First-principles data

Mg14AgIn (space group No. 123), neutral Mg vacancy (site 2 of 5), calculated in a cell of 32 atoms | rVV10 | DOS within ~0.4 eV of E_F: 0.444 states/eV per atom
TaW3S4Se4 (space group No. 8), Sb substitutional on Se (site 1 of 4), 25% Sb doping | DFT (LDA) | DOS within ~0.4 eV of E_F: 0.257 states/eV per atom
Fe4PtPd (space group No. 10) | DFT (r2SCAN) | near-E_F spin polarization: -60.72 % | maximum site-projected spin moment: 3.013 μB
SrPt5 (space group P6/mmm), neutral Pt vacancy (8-fold site), 36-atom cell | DFT (LDA) | DOS within ~0.4 eV of E_F: 0.756 states/eV per atom
CeAgCd2 (space group No. 225) | DFT (PBEsol) | DOS within ~0.4 eV of E_F: 2.414 states/eV per atom | near-E_F spin polarization: 56.30 % | maximum site-projected spin moment: 0.680 μB
V4AlC2P (space group No. 187) | PBEsol+DMFT | largest long-lived d-shell local moment in the paramagnetic state: 0.107 μB | largest unscreened (instantaneous) d-shell local moment: 1.779 μB | quasiparticle mass enhancement: 1.196
CuAsSe (space group Pnma), Ge substituting for As, 1 in 8 | optPBE-vdW | DOS within ~0.4 eV of E_F: 0.215 states/eV per atom
Lu5ScRu4Al2 (space group No. 139) | PET-OMAD-S (machine-learned potential) | isotropic aggregate V_S: 2.261 km/s | Debye temperature from elastic constants: 282.8 K
ScZn2Ga2 (space group I4/mmm), Si substituting for Ga, 1 in 10 | r2SCAN+SOC | DOS within ~0.4 eV of E_F: 0.236 states/eV per atom
RbMgIrCl6 (space group No. 149), neutral Rb self-interstitial, calculated in a cell of 27 atoms | DFT (r2SCAN) | maximum atomic displacement in the host lattice: 0.307 Å
LaRh2P2 (space group No. 67) | DFT (r2SCAN) | a-axis length: 5.937 Å | cell parameter along the b axis: 5.944 Å | c lattice constant: 9.611 Å
KAgF3(100) surface (space group No. 62), 12.3 Å thick film | DFT (PBEsol) | γ_surf: 0.24 J/m²